DFT results

When Cu_i-Lu_Hf in baddeleyite-type HfO2 (charge +1, spin 1/2, about C1 symmetry, nucleus: Hf with 7 O at 2.05 to 2.24 Å and 1 Cu at 2.55 Å, 2.55 Å from the atom with the most spin) is calculated with HSE06 (remark: hardly checked against measurements for such a metal; the isotropic part lacks core polarization), the principal ¹⁷⁷Hf hyperfine value (smallest in size) is -5.22 MHz, the principal ¹⁷⁷Hf hyperfine value (middle in size) is -5.57 MHz and the principal ¹⁷⁷Hf hyperfine value (largest in size) is -6.31 MHz.